Computed values

According to HSE06 on r2SCAN+rVV10 geometries, Pca2₁ Hf₀.₅Zr₀.₅O₂ with 6.25% La on cation sites and 3.12% H on anion sites (zero external stress, random alloy modelled by one Hf₁₅Zr₁₅La₂O₆₂H₂ SQS) (remark: not checked against measurements) has a calculated bandgap (counting any defect levels) of 5.54 eV. According to HSE06 on r2SCAN+rVV10 geometries, perovskite BaTiO₃ with 2 Ba replaced by Y and 2 Ti by Al in a supercell of 8 formula units (single SQS, zero stress, space group Cm) (remark: not checked against measurements) has a calculated bandgap of 3.72 eV. At the PBEsol level, HfO₂ (monoclinic, P21/c) with an S anion-site fraction of 3.12% (unstrained Hf₃₂O₆₂S₂ supercell) (remark: not checked against measurements) shows a calculated bandgap (counting any defect levels) of 2.71 eV. At the HSE06 on r2SCAN+rVV10 geometries level, wurtzite ZnO with 8.33% Na and 8.33% Sc on the cation sublattice (zero external stress, random alloy modelled by one Zn₄₀Na₄Sc₄O₄₈ SQS) (remark: this method missed its lab check) shows a calculated bandgap (counting any defect levels) of 2.65 eV. At the HSE06 on r2SCAN+rVV10 geometries level, hexagonal wurtzite Al₀.₇₅Sc₀.₂₅N with compensating cation and N vacancies at sublattice site fractions of 2.08% and 2.08% respectively (zero external stress, random alloy modelled by one Al₃₅Sc₁₂N₄₇ SQS) (remark: this method missed its lab check) shows a calculated bandgap (counting any defect levels) of 2.28 eV. According to r2SCAN, vacancy-compensated Zr-doped Al₀.₇₅Sc₀.₂₅N in the layered hexagonal phase, kept flat, with 6.25% Zr and 2.08% vacancies per cation site (-1% biaxial strain relative to the wurtzite phase's (0001) plane, one Al₃₂Sc₁₂Zr₃N₄₈ SQS cell) (remark: the same calculation in HSE06 missed its lab check) has a calculated bandgap (counting any defect levels) of 1.97 eV. According to HSE06 on r2SCAN+rVV10 geometries, Hf₀.₅Zr₀.₅O₂ (polar orthorhombic, No. 29) doped with Y and V on 9.38% and 9.38% of the cation sites respectively (zero external stress, one special quasi-random Hf₁₃Zr₁₃Y₃V₃O₆₄ cell, domain-wall-free switching with interchange of the spacer and polar layers) (remark: the polar phase is strongly distorted) has a calculated bandgap (at the transition state) of 3.52 eV. According to HSE06 on r2SCAN+rVV10 geometries, sphalerite-type GaN with Mg and Sn occupying 8.33% and 8.33% of the cation sublattice, respectively (zero external stress, random alloy modelled by one Ga₄₀Mg₄Sn₄N₄₈ SQS) (remark: this method missed its lab check) has a calculated bandgap (counting any defect levels) of 2.41 eV.